Within DFT-PBEsol, InGaAlP3 in P3m1 is found to have an electron effective mass of 0.12 electron masses. Within DFT (r2SCAN), ordered Hf$_{0.25}$Zr$_{0.75}$O$_2$ in I$\bar{4}$2m, No. 121 is found to have an electron effective mass of 0.87 electron masses.